Computed values

1. beta-Si3N4 (space group P63/m), Ga on Si's site, charge -1, no free-carrier scattering, 1e20 defects/cm³, averaged over directions: PBEsol (partly with r²SCAN force constants) + T-matrix and Boltzmann transport (remark: the same calculation in r2SCAN missed its lab check on dopants that give free carriers; the defect's scattering is probably a little low; this method makes the pure crystal's conductivity far too high) defect contribution to the thermal resistivity at room temperature 6.7 m K/kW